{"formula": "niobium", "sg": "Im3̄m", "case": "free-standing 0.23 nm thick (110) film, number of atomic layers N = 1", "xc": "RPBE on rescaled r²SCAN geometries", "remark": "not checked against measurements", "per-atom excess energy E_exc vs. bulk (0 K) [eV/atom]": 2.415, "excess energy normalized by the nominal surface area at 0 K [J m-2]": 2.45}
{"formula": "platinum", "sg": "Fm3̄m", "case": "free-standing 0.39 nm thick (100) film, 2-layer slab", "xc": "RPBE on rescaled PBEsol geometries", "remark": "not checked against measurements", "per-atom excess energy E_exc vs. bulk (0 K) [eV/atom]": 0.806, "excess energy normalized by the nominal surface area at 0 K [J m-2]": 1.62}
{"formula": "rhodium aluminide", "sg": "Pm3̄m", "case": "free-standing 3.01 nm thick (111) film, 35 atomic planes thick, aluminum outermost on each side", "xc": "RPBE on rescaled r²SCAN geometries", "remark": "not checked against measurements", "formation energy per atom relative to the bulk compound at 0 K (chemical potential of excess atoms taken from aluminum metal) [eV/atom]": 0.074, "surface energy per nominal area at 0 K (excess atoms referenced to Al metal) [J m-2]": 1.32}
{"formula": "titanium aluminide", "sg": "P4/mmm", "case": "free-standing 1.83 nm thick (001) film, hkl in the 4-atom cell basis, number of atomic layers = 9, both surfaces terminated by Al", "xc": "PBEsol on rescaled r²SCAN geometries", "remark": "not checked against measurements", "formation energy per atom relative to the bulk compound at 0 K (chemical potential of excess atoms taken from aluminum metal) [eV/atom]": 0.152, "surface energy per nominal area at 0 K (excess atoms referenced to Al metal) [J m-2]": 1.40}
{"formula": "TiSi2", "sg": "Fddd", "case": "free-standing 0.41 nm thick (010) film, with a the shortest axis and c the longest, 6 atomic layers, both faces Si-terminated and cut 0.72 Å above the next Ti layer", "xc": "PBEsol on rescaled r²SCAN geometries", "remark": "not checked against measurements; partly reconstructed from the ideal cut", "per-atom excess energy E_exc vs. bulk (0 K) [eV/atom]": 0.844, "excess energy normalized by the nominal surface area at 0 K [J m-2]": 2.01}
{"formula": "IrAl", "sg": "Pm3̄m", "case": "free-standing 1.85 nm diameter [100] nanowire, Al₃₀Ir₃₀ per period, 60 atoms in total", "xc": "RPBE on rescaled r²SCAN geometries", "remark": "not checked against measurements", "per-atom excess energy E_exc vs. bulk (0 K) [eV/atom]": 0.381, "excess energy normalized by the nominal surface area at 0 K [J m-2]": 2.05}
{"formula": "ruthenium monosilicide", "sg": "Pm3̄m", "case": "free-standing 0.47 nm diameter [100] nanowire, Ru₂Si₂ per period, 4 atoms in total", "xc": "RPBE on rescaled r²SCAN geometries", "remark": "not checked against measurements", "per-atom excess energy E_exc vs. bulk (0 K) [eV/atom]": 1.517, "excess energy normalized by the nominal surface area at 0 K [J m-2]": 2.23}
{"formula": "MoP", "sg": "P-6m2", "case": "free-standing 0.44 nm diameter [10-10] nanowire, 6 atoms per repeat, as Mo3P3", "xc": "r2SCAN meta-GGA", "remark": "not checked against measurements; partly reconstructed from the ideal cut; magnetic here, unlike the bulk, perhaps spuriously", "per-atom excess energy E_exc vs. bulk (0 K) [eV/atom]": 1.720, "excess energy normalized by the nominal surface area at 0 K [J m-2]": 2.12}
{"formula": "osmium", "sg": "P6₃/mmc", "case": "free-standing 0.44 nm diameter [2-1-10] nanowire, 3 atoms per period", "xc": "PBEsol on rescaled r²SCAN geometries", "remark": "not checked against measurements", "per-atom excess energy E_exc vs. bulk (0 K) [eV/atom]": 3.375, "excess energy normalized by the nominal surface area at 0 K [J m-2]": 4.29}
{"formula": "niobium phosphide", "sg": "I4₁md", "case": "free-standing 0.66 nm thick (112) film, 6-atomic-layer slab, asymmetrically terminated, topmost layer Nb", "xc": "PBEsol on rescaled r²SCAN geometries", "remark": "not checked against measurements", "per-atom excess energy E_exc vs. bulk (0 K) [eV/atom]": 0.720, "excess energy normalized by the nominal surface area at 0 K [J m-2]": 2.40}
{"formula": "molybdenum", "sg": "Im3̄m", "case": "free-standing 1.78 nm thick (110) film, 8-layer slab", "xc": "PBEsol on rescaled r²SCAN geometries", "remark": "not checked against measurements", "per-atom excess energy E_exc vs. bulk (0 K) [eV/atom]": 0.340, "excess energy normalized by the nominal surface area at 0 K [J m-2]": 3.15}
{"formula": "rhodium", "sg": "Fm3̄m", "case": "free-standing 0.67 nm thick (110) film, 5-layer slab", "xc": "PBEsol on rescaled r²SCAN geometries", "remark": "not checked against measurements", "per-atom excess energy E_exc vs. bulk (0 K) [eV/atom]": 0.717, "excess energy normalized by the nominal surface area at 0 K [J m-2]": 2.84}
{"formula": "nickel monosilicide", "sg": "Pnma", "case": "free-standing 1.11 nm thick (001) film, atomic layers: 16, termination: Si on Ni (both surfaces), as-cut outer layer spacing: 0.59 Å", "xc": "PBEsol on rescaled r²SCAN geometries", "remark": "not checked against measurements", "per-atom excess energy E_exc vs. bulk (0 K) [eV/atom]": 0.285, "excess energy normalized by the nominal surface area at 0 K [J m-2]": 2.15}
{"formula": "PtAl", "sg": "P213", "case": "free-standing 0.75 nm diameter [111] nanowire, 26 atoms per repeat, as Al13Pt13", "xc": "PBEsol on rescaled r²SCAN geometries", "remark": "not checked against measurements; partly reconstructed from the ideal cut", "per-atom excess energy E_exc vs. bulk (0 K) [eV/atom]": 1.052, "excess energy normalized by the nominal surface area at 0 K [J m-2]": 2.20}
{"formula": "NiAl", "sg": "Pm-3m", "case": "free-standing 4.05 nm thick (110) film, 20 atomic layers", "xc": "r2SCAN meta-GGA", "remark": "not checked against measurements", "per-atom excess energy E_exc vs. bulk (0 K) [eV/atom]": 0.064, "excess energy normalized by the nominal surface area at 0 K [J m-2]": 1.78}
{"formula": "tungsten carbide", "sg": "P6̄m2", "case": "free-standing 0.46 nm diameter [10-10] nanowire, W₄C₄ per period, 8 atoms in total", "xc": "PBEsol on rescaled r²SCAN geometries", "remark": "not checked against measurements; partly reconstructed from the ideal cut", "per-atom excess energy E_exc vs. bulk (0 K) [eV/atom]": 2.333, "excess energy normalized by the nominal surface area at 0 K [J m-2]": 4.14}
{"formula": "copper", "sg": "Fm3̄m", "case": "free-standing 3.92 nm thick (111) film, 19-layer slab", "xc": "PBEsol on rescaled r²SCAN geometries", "remark": "not checked against measurements", "per-atom excess energy E_exc vs. bulk (0 K) [eV/atom]": 0.058, "excess energy normalized by the nominal surface area at 0 K [J m-2]": 1.60}
{"formula": "platinum silicide", "sg": "Pnma", "case": "free-standing 1.08 nm thick (010) film, 6-layer slab", "xc": "PBEsol on rescaled r²SCAN geometries", "remark": "not checked against measurements", "per-atom excess energy E_exc vs. bulk (0 K) [eV/atom]": 0.292, "excess energy normalized by the nominal surface area at 0 K [J m-2]": 1.70}
{"formula": "tantalum", "sg": "Im3̄m", "case": "free-standing 1.33 nm diameter [110] nanowire, 36 atoms per period", "xc": "r2SCAN meta-GGA", "remark": "not checked against measurements; magnetic here, unlike the bulk, perhaps spuriously", "per-atom excess energy E_exc vs. bulk (0 K) [eV/atom]": 0.960, "excess energy normalized by the nominal surface area at 0 K [J m-2]": 2.83}
{"formula": "dimolybdenum nitride", "sg": "I4₁/amd", "case": "free-standing 0.57 nm diameter [100] nanowire, Mo₆N₃ per period, 9 atoms in total", "xc": "PBEsol on rescaled r²SCAN geometries", "remark": "not checked against measurements; partly reconstructed from the ideal cut", "per-atom excess energy E_exc vs. bulk (0 K) [eV/atom]": 1.314, "excess energy normalized by the nominal surface area at 0 K [J m-2]": 2.53}
{"formula": "TiSi", "sg": "Pnma", "case": "free-standing 0.42 nm diameter [100] nanowire, 6 atoms per repeat, as Ti3Si3", "xc": "PBEsol on rescaled r²SCAN geometries", "remark": "not checked against measurements; partly reconstructed from the ideal cut", "per-atom excess energy E_exc vs. bulk (0 K) [eV/atom]": 2.231, "excess energy normalized by the nominal surface area at 0 K [J m-2]": 2.55}
{"formula": "cobalt aluminide", "sg": "Pm3̄m", "case": "free-standing 0.96 nm diameter [100] nanowire, Al₉Co₉ per period, 18 atoms in total", "xc": "DFT (PBEsol)", "remark": "not checked against measurements", "per-atom excess energy E_exc vs. bulk (0 K) [eV/atom]": 0.850, "excess energy normalized by the nominal surface area at 0 K [J m-2]": 2.89}
{"formula": "RuAl", "sg": "Pm-3m", "case": "free-standing 1.84 nm diameter [100] nanowire, 60 atoms per repeat, as Al30Ru30", "xc": "RPBE on rescaled r²SCAN geometries", "remark": "not checked against measurements", "per-atom excess energy E_exc vs. bulk (0 K) [eV/atom]": 0.418, "excess energy normalized by the nominal surface area at 0 K [J m-2]": 2.27}
{"formula": "CoSi2", "sg": "Fm-3m", "case": "free-standing 1.63 nm diameter [110] nanowire, 63 atoms per repeat, as Co21Si42", "xc": "PBEsol on rescaled r²SCAN geometries", "remark": "not checked against measurements", "per-atom excess energy E_exc vs. bulk (0 K) [eV/atom]": 0.392, "excess energy normalized by the nominal surface area at 0 K [J m-2]": 2.05}
{"formula": "scandium trialuminide", "sg": "Pm3̄m", "case": "free-standing 0.47 nm thick (111) film, 2-layer slab", "xc": "PBEsol on rescaled r²SCAN geometries", "remark": "not checked against measurements", "per-atom excess energy E_exc vs. bulk (0 K) [eV/atom]": 0.657, "excess energy normalized by the nominal surface area at 0 K [J m-2]": 1.47}
{"formula": "molybdenum disilicide", "sg": "I4/mmm", "case": "free-standing 0.91 nm thick (110) film, 4-layer slab", "xc": "r2SCAN meta-GGA", "remark": "not checked against measurements", "per-atom excess energy E_exc vs. bulk (0 K) [eV/atom]": 0.421, "excess energy normalized by the nominal surface area at 0 K [J m-2]": 2.28}
{"formula": "tantalum nitride", "sg": "P6̄m2", "case": "free-standing 0.76 nm thick (10-10) film, 6-atomic-layer slab, asymmetrically terminated, topmost layer Ta", "xc": "PBEsol on rescaled r²SCAN geometries", "remark": "not checked against measurements", "per-atom excess energy E_exc vs. bulk (0 K) [eV/atom]": 0.520, "excess energy normalized by the nominal surface area at 0 K [J m-2]": 2.98}
{"formula": "Ru", "sg": "P63/mmc", "case": "free-standing 0.99 nm diameter [0001] nanowire, 24 atoms per repeat", "xc": "RPBE on rescaled r²SCAN geometries", "remark": "not checked against measurements", "per-atom excess energy E_exc vs. bulk (0 K) [eV/atom]": 1.072, "excess energy normalized by the nominal surface area at 0 K [J m-2]": 3.06}
{"formula": "Ir", "sg": "Fm-3m", "case": "free-standing 0.67 nm thick (111) film, 3 atomic layers", "xc": "RPBE on rescaled r²SCAN geometries", "remark": "not checked against measurements", "per-atom excess energy E_exc vs. bulk (0 K) [eV/atom]": 0.570, "excess energy normalized by the nominal surface area at 0 K [J m-2]": 2.09}
{"formula": "cobalt", "sg": "Fm3̄m", "case": "free-standing 0.49 nm thick (110) film, 4-layer slab", "xc": "RPBE on rescaled PBEsol geometries", "remark": "not checked against measurements", "per-atom excess energy E_exc vs. bulk (0 K) [eV/atom]": 0.600, "excess energy normalized by the nominal surface area at 0 K [J m-2]": 2.16}
{"formula": "silver", "sg": "Fm3̄m", "case": "free-standing 1.42 nm thick (111) film, 6-layer slab", "xc": "RPBE on rescaled r²SCAN geometries", "remark": "not checked against measurements", "per-atom excess energy E_exc vs. bulk (0 K) [eV/atom]": 0.088, "excess energy normalized by the nominal surface area at 0 K [J m-2]": 0.55}
{"formula": "RhSi", "sg": "Pnma", "case": "free-standing 0.75 nm diameter [010] nanowire, 10 atoms per repeat, as Rh5Si5", "xc": "PBEsol on rescaled r²SCAN geometries", "remark": "not checked against measurements", "per-atom excess energy E_exc vs. bulk (0 K) [eV/atom]": 1.127, "excess energy normalized by the nominal surface area at 0 K [J m-2]": 2.50}